DFT results

With PBE, we obtain for NbZr2O6 [I4/mmm] a density of states within about 0.2 eV of the Fermi level of 0.518 states/eV per atom.
Calculations on ordered W₀.₅Mo₀.₅IrO₄ [Pmmm, No. 47] with PBEsol yield a density of states within about 0.4 eV of the Fermi level of 0.371 states/eV per atom.
Calculations on full-Heusler GeMnPd₂ (under biaxial strain of -1.5% in the (001) plane) with PBEsol yield a volume of 14 Å³ per atom.
Calculations on ordered BaZr₀.₅Ti₀.₅O₃ [P4/mmm, No. 123] with PW91 yield an electron effective mass of 0.63 electron masses.
Calculations on O₆PbSrTi₂ [Imm2, No. 44] (-1.5% [001] uniaxial strain) with MACE-MPA-0 (machine-learned potential) yield a highest zone-centre vibration of the computed cell of 796.5 cm⁻¹, an energy relative to the unstrained cell of 1.270 meV/atom and a uniaxial stress, positive in tension of -2.264 GPa.
With PBEsol, we obtain for beta-silicon nitride [P6₃/m, No. 176] (under biaxial strain of +2% in the (101̄0) plane, other dimensions fixed) a mean distance to the nearest neighbour of 1.755 Å, a shortest distance from N to its first shell of neighbours of 1.749 Å and a longest distance from N to its first shell of neighbours of 1.769 Å.
Calculations on hcp thallium metal with revPBE yield an elastic Debye temperature of 70.95 K. Measurements on it find a Debye temperature of 78.5 K (calorimetric, low-temperature limit).
Calculations on titanium orthosilicate [P2, No. 3] ([100], [001] shear strain component = +1.5%) with PBEsol (remark: doubtful) yield a hole mass (harmonic mean over directions) of 2.245 m_e.